Q: What does HSE03 give for Hf3Zr2MnGaSb2 (space group Amm2) (spins ferromagnetic)?
A: The net magnetization is 0.4 Bohr magnetons per atom.

Q: What does HSE06+D3 give for triclinic C$_{18}$H$_{10}$Cl$_{2}$O$_{2}$Se$_{2}$ (space group P$\bar{1}$) (remark: doubtful)?
A: The electron band mass is 5.23 m₀.

Q: What does HSE06 hybrid DFT give for monoclinic LiNb$_{13}$O$_{33}$ (space group C2/m) (+2.25% shear strain between [100] and [010]) (remark: doubtful: the cells may differ in a second way, such as a distortion that only some of them made, so their differences needn't come from the stated change)?
A: The calculated smallest valence-to-conduction band gap at the same k-point is 3.762 eV, the m$_{h}$* (harmonic average over directions) is 7.372 m₀ and the strain energy E$_{s}$ is 0.214 meV/atom.

As measured, SnO2 (tetragonal, P42/mnm) has a density of 7 g/cm³.
Task: estimate the r2SCAN meta-GGA result for orthorhombic SnO$_{2}$ (space group Pbca).
Answer: mass density 6.573 g/cm^3, average nearest-neighbor distance ⟨d$_{NN}$⟩ 2.048 Å, a 5.491 Å, cell parameter along the b axis 9.649 Å, c lattice constant 5.748 Å and mean bond length between the Sn site and its 6 nearest neighbours 2.068 Å